Formula  Symmetry  Method  Remark  Mixing enthalpy with respect to R3m TiNiAl5 and R3m TiAgAl5 [meV/atom]
Ti3NiAg2Al15  Cm  DFT (LDA)  doubtful: it includes the strain energy of another functional's geometry  14.52
Ti3Ni2AgAl15  Cm  rev-vdW-DF2  doubtful: it includes the strain energy of another functional's geometry  9.482